Calculated properties

AlSb (F-43m), -1% uniaxial strain along [111]; LMBJ; calculated minimum vertical band gap 2.031 eV [expt.: unstrained AlSb (F-43m): smallest direct gap = 2.15 eV]
Ga7NP3As3 (R3m); DFT-PBEsol (remark: without LO-TO splitting); highest phonon wavenumber at q = 0 (without LO–TO splitting) 574 1/cm
LaScIn2O6 (R-3), -0.8% uniaxial strain along [11-20]; PBEsol0; calculated minimum vertical band gap 5.165 eV
ordered Hg0.25Zn0.75S0.75Te0.25 (R3m), +1.6% uniaxial strain along [1-100]; DFT (r2SCAN); min. optical phonon freq. at Γ (imag. as negative) 10.75 1/cm
ordered Sn0.25Ge0.25Si0.5O2 (Cmm2); DFT (LDA); calculated minimum vertical band gap 2.400 eV
wolframite-type scandium orthotantalate, -2% uniaxial strain along [010]; DFT (r2SCAN) (remark: without LO-TO splitting); highest phonon wavenumber at q = 0 (without LO–TO splitting) 836 1/cm
Na2CaHfTe4 (P2/m); hybrid DFT (HSE06); min. optical phonon freq. at Γ (imag. as negative) 47.32 1/cm
Ta2Pb (Cmcm); SG4; mean atomic volume 19.3 A^3/atom
SnCl3 (C2/m); r²SCAN+D3(BJ); mean atomic volume 34.3 A^3/atom
NaFeO6Cl (P312); r²SCAN+rVV10; net magnetic moment μ 0.22 μ_B/atom
ScIn3GaN5 (R3m); PET-OMat-S (machine-learned potential); min. optical phonon freq. at Γ (imag. as negative) 51.93 1/cm; directionally averaged lattice thermal conductivity κL at 300 K 40.41 W/m-K; lattice thermal conductivity perpendicular to the c axis at 300 K 49.38 W/m-K; κL along the c axis at 300 K 22.47 W/m-K; directionally averaged lattice thermal conductivity at 300 K without isotope scattering 40.95 W/m-K
ZrTeH2 (R3m); DFT (r2SCAN); harmonic average of the effective mass of holes over crystal directions 0.275 m₀